Simulation summary

Within HSE06 on r2SCAN geometries, a Ga atom (bonded to 5 O at 1.86 to 2.29 Å) in melt-quenched amorphous InGaZnO₄ (quench rate 3 K/ps) (defect-free, quenched sample 1) (remark: such values missed their lab check; a learned potential made the glass) is found to have a quadrupole coupling C_Q of ⁷¹Ga of 14.0 MHz. A Ga atom (bonded to 5 O; 2.60 Å from the defect) at an O vacancy (charge 0; the missing O was bonded to 3 In and 1 Ga; nearest metals In at 2.0 Å, In at 2.1 Å, In at 2.3 Å, Ga at 2.6 Å and In at 3.5 Å) in non-crystalline In–Ga–Zn oxide with [In]:[Ga]:[Zn] = 5:1:3 was studied in r2SCAN meta-GGA (remark: such values missed their lab check; a learned potential made the glass; it may ionize in a larger cell), where its quadrupole coupling C_Q of ⁷¹Ga equals 24.1 MHz and its field-gradient asymmetry η equals 0.71. A Ga atom (neighbours O at 1.87, 1.88 and 1.92 Å; H at 1.54 Å; nearest metal In at 2.93 Å; 1.54 Å from the defect) at an O vacancy holding two H (charge 0; as two H on metals; the missing O was bonded to 1 In and 2 Ga; nearest metals Ga at 1.9 Å, In at 2.4 Å, In at 3.1 Å, Ga at 3.3 Å and Ga at 3.4 Å) in amorphous ternary oxide containing indium and gallium in a mole ratio of 1 to 2 was studied in HSE06 on r2SCAN geometries (remark: such values missed their lab check; a learned potential made the glass; includes a lasting rearrangement of the glass), where its quadrupole coupling C_Q of ⁷¹Ga equals -34.2 MHz and its field-gradient asymmetry η equals 0.46. A Ga atom (bonded to 4 O at 1.82 to 1.87 Å) in amorphous Ga-Zn oxide (Ga:Zn = 2:1) (defect-free, quenched sample 2) was studied in r2SCAN with semicore states (remark: such values missed their lab check; a learned potential made the glass), where its quadrupole coupling C_Q of ⁷¹Ga equals -18.3 MHz. Within HSE06 on r2SCAN geometries, a Ga atom (bonded to 4 O; to 5 O without the defect; 2.91 Å from the defect) at interstitial H (charge -1; as H on metal; nearest metals Ga at 1.5 Å, Ga at 2.9 Å, Ga at 2.9 Å, Ga at 3.0 Å and Ga at 3.0 Å) in non-crystalline Ga₂O₃ (remark: such values missed their lab check; a learned potential made the glass; usually not the lowest form at this charge; includes a lasting rearrangement of the glass) is found to have a quadrupole coupling C_Q of ⁷¹Ga of -24.5 MHz. Within r2SCAN meta-GGA, a Ga atom (bonded to 4 O; 3.94 Å from the defect) at an O vacancy holding one H (charge -1; as H on metal; the missing O was bonded to 2 In, 1 Ga and 1 Zn; nearest metals In at 2.0 Å, In at 2.2 Å, Ga at 2.2 Å, Zn at 2.3 Å and Ga at 3.5 Å) in amorphous In-Ga-Zn oxide (In:Ga:Zn = 1:3:2) (remark: such values missed their lab check; a learned potential made the glass; metals trap two of the electrons, and in HSE06 such forms are almost never as stable as charge +1) is found to have a quadrupole coupling C_Q of ⁷¹Ga of 10.8 MHz and a field-gradient asymmetry η of 0.83. A Ga atom (with a share of the trapped electrons; neighbours O at 1.84, 1.89 and 1.95 Å; nearest metal Zn at 2.37 Å; 2.61 Å from the defect) at an O vacancy holding one H (charge -1; as H on metal; the missing O was bonded to 3 In and 1 Ga; nearest metals In at 1.8 Å, In at 2.4 Å, Ga at 2.6 Å, In at 3.5 Å and In at 3.6 Å) in amorphous In-Ga-Zn oxide (In:Ga:Zn = 2:1:1) was studied in LAK on r2SCAN geometries (remark: such values missed their lab check; a learned potential made the glass; it may ionize in a larger cell; metals trap two of the electrons, and in HSE06 such forms are almost never as stable as charge +1; includes a lasting rearrangement of the glass), where its quadrupole coupling C_Q of ⁷¹Ga equals -23.2 MHz and its field-gradient asymmetry η equals 0.42. A Ga atom (bonded to 4 O at 1.83 to 1.89 Å) in non-crystalline In–Ga–Zn oxide with [In]:[Ga]:[Zn] = 3:1:2 (defect-free, quenched sample 1) was studied in HSE06 on r2SCAN geometries (remark: such values missed their lab check; a learned potential made the glass), where its quadrupole coupling C_Q of ⁷¹Ga equals -16.0 MHz. Within r2SCAN meta-GGA, a Ga atom (bonded to 4 O; to 5 O without the defect; 2.27 Å from the defect) at an O vacancy (charge +2; the missing O was bonded to 2 In and 2 Ga; nearest metals Ga at 2.3 Å, In at 2.3 Å, Ga at 2.6 Å, In at 2.6 Å and In at 3.4 Å) in non-crystalline In–Ga–Zn oxide with [In]:[Ga]:[Zn] = 4:2:3 (remark: such values missed their lab check; a learned potential made the glass; the sign means little, as η is near 1) is found to have a quadrupole coupling C_Q of ⁷¹Ga of 9.7 MHz and a field-gradient asymmetry η of 0.94. A Ga atom (bonded to 5 O at 1.86 to 2.09 Å) in non-crystalline In–Ga–Zn oxide with [In]:[Ga]:[Zn] = 1:2:1 (defect-free, quenched sample 1) was studied in LAK on r2SCAN geometries (remark: such values missed their lab check; a learned potential made the glass), where its quadrupole coupling C_Q of ⁷¹Ga equals 23.5 MHz. Within HSE06 on r2SCAN geometries, a Ga atom (bonded to 5 O; 3.65 Å from the defect) at an O vacancy holding one H (charge -1; as H on metal; the missing O was bonded to 1 In and 2 Ga; nearest metals Ga at 1.5 Å, In at 1.6 Å, Ga at 2.3 Å, Ga at 3.3 Å and Zn at 3.6 Å) in non-crystalline In–Ga–Zn oxide with [In]:[Ga]:[Zn] = 1:4:1 (remark: such values missed their lab check; a learned potential made the glass; metals trap two of the electrons, and in HSE06 such forms are almost never as stable as charge +1) is found to have a quadrupole coupling C_Q of ⁷¹Ga of 24.4 MHz. Within r2SCAN meta-GGA, a Ga atom (bonded to 5 O; 3.70 Å from the defect) at an O vacancy holding two H (charge +2; as one H on metal and a hydroxyl; the missing O was bonded to 3 Ga; nearest metals Ga at 2.0 Å, Ga at 2.2 Å, Ga at 2.6 Å, Ga at 3.2 Å and Ga at 3.4 Å) in amorphous ternary oxide containing indium and gallium in a mole ratio of 1 to 5 (remark: such values missed their lab check; a learned potential made the glass) is found to have a quadrupole coupling C_Q of ⁷¹Ga of 20.1 MHz and a field-gradient asymmetry η of 0.88. A Ga atom (with a share of the trapped electrons; neighbours O at 1.88, 1.88 and 1.92 Å; nearest metal Ga at 2.48 Å; 4.72 Å from the defect) at an O vacancy holding one H (charge -1; as H on metal; the missing O was bonded to 2 Ga and 1 Zn; nearest metals Ga at 1.9 Å, Zn at 1.9 Å, Ga at 2.4 Å, Zn at 3.2 Å and Ga at 3.3 Å) in amorphous ternary oxide containing gallium and zinc in a mole ratio of 1 to 1 was studied in LAK on r2SCAN geometries (remark: such values missed their lab check; a learned potential made the glass; metals trap two of the electrons, and in HSE06 such forms are almost never as stable as charge +1), where its quadrupole coupling C_Q of ⁷¹Ga equals -24.2 MHz and its field-gradient asymmetry η equals 0.46. Within LAK on r2SCAN geometries, a Ga atom (bonded to 4 O; 2.73 Å from the defect) (the lower in coupling of 2 such) at an O vacancy holding two H (charge +2; as one H on metal and a hydroxyl; the missing O was bonded to 1 Ga and 3 Zn; nearest metals Ga at 1.7 Å, Zn at 2.0 Å, Zn at 2.1 Å, Zn at 2.4 Å and Ga at 3.3 Å) in amorphous In-Ga-Zn oxide (In:Ga:Zn = 1:3:6) (remark: such values missed their lab check; a learned potential made the glass; includes a lasting rearrangement of the glass; the sign means little, as η is near 1) is found to have a quadrupole coupling C_Q of ⁷¹Ga of 10.9 MHz. A Ga atom (bonded to 4 O; 3.82 Å from the defect) at an O vacancy (charge 0; the missing O was bonded to 2 In and 2 Zn; nearest metals In at 1.8 Å, In at 2.2 Å, Zn at 2.4 Å, Zn at 3.0 Å and Zn at 3.4 Å) in non-crystalline In–Ga–Zn oxide with [In]:[Ga]:[Zn] = 1:1:4 was studied in HSE06 on r2SCAN geometries (remark: such values missed their lab check; a learned potential made the glass; it may ionize in a larger cell), where its quadrupole coupling C_Q of ⁷¹Ga equals -10.9 MHz. Within r2SCAN meta-GGA, a Ga atom (bonded to 4 O; 3.53 Å from the defect) at interstitial H (charge -1; as H on metal; nearest metals Ga at 1.5 Å, Zn at 2.2 Å, Zn at 2.3 Å, Zn at 2.9 Å and Zn at 3.4 Å) in amorphous ternary oxide containing gallium and zinc in a mole ratio of 1 to 2 (remark: such values missed their lab check; a learned potential made the glass; usually not the lowest form at this charge) is found to have a quadrupole coupling C_Q of ⁷¹Ga of -13.2 MHz and a field-gradient asymmetry η of 0.54.